{"formula": "(110) tetragonal Co₄Rh surface", "sg": "I4/mmm, #139", "case": "3.6 Å film", "xc": "DFT-PBEsol", "work function [eV]": 4.82}
{"formula": "Ag4SnSe5", "case": "(001) film, about 8 Å thick, with Pb for the outermost Sn", "xc": "DFT (LDA)", "computed VBM–CBM gap [eV]": 0.00}